Calculated properties

Crystal, System, Theory, Remark, Distance from Co to its nearest atom [Å]
added Co atom in a-Ge2As3Se5, "charge +2, mean over cells' lowest sites", r2SCAN meta-GGA, this method missed its lab check; a learned potential made the glass; the guest binds to a flaw of the glass in some cells, 2.34
interstitial Co atom in normal-density a-SiO2 generated by bond switching, "charge +2, mean over cells' lowest sites", r2SCAN meta-GGA, this method missed its lab check; the glass is a bond-switching model, 2.00